First-principles data

Within r2SCAN, cadmium gallate spinel is found to have a magnetic moment per atom of 0.0 μB per atom.

ordered Cd0.2Zn0.8Te [I-4] was studied in r2SCAN+rVV10, where its magnetic moment per atom equals 0.0 μB per atom.

CrB-type PrGa was studied in r2SCAN (remark: 4f moments left out; the magnetic order is undecided), where its magnetic moment per atom equals 0.1 μB per atom.

Within r2SCAN, BaAg2F4 [Pnma] is found to have a magnetic moment per atom of 0.0 μB per atom.

Within HSE06, NaScTe2 [R-3m] is found to have a magnetic moment per atom of 0.0 μB per atom.

CuPS [Pnma] was studied in HSE06, where its magnetic moment per atom equals 0.0 μB per atom.

ordered Mg0.8Cd0.2S [R3m] was studied in r2SCAN, where its magnetic moment per atom equals 0.0 μB per atom.

Within HSE06, CuV2O6 (copper metavanadate) [P-1] (remark: the magnetic order is undecided) is found to have a magnetic moment per atom of 0.1 μB per atom.

Bi8Se7 [P-3m1] was studied in r2SCAN+rVV10, where its magnetic moment per atom equals 0.0 μB per atom.

Within HSE06+D3, ordered Bi2Te1.5Se1.5 [R3m] is found to have a magnetic moment per atom of 0.0 μB per atom.

CdZnSn2Sb4 [I-4] was studied in r2SCAN+rVV10, where its magnetic moment per atom equals 0.0 μB per atom.

In2Sn3S7 [P2_1/m] was studied in r2SCAN+rVV10, where its magnetic moment per atom equals 0.0 μB per atom.

Li2Th2Zn15 [R-3m] was studied in r2SCAN, where its magnetic moment per atom equals 0.0 μB per atom.

In2V2O7 [Pnma] was studied in r2SCAN+U+rVV10, where its magnetic moment per atom equals 0.2 μB per atom.

CuTiPS5 [P-1] was studied in r2SCAN, where its magnetic moment per atom equals 0.0 μB per atom.

Within HSE06, Sc3MoO6 [Ia-3] is found to have a magnetic moment per atom of 0.0 μB per atom.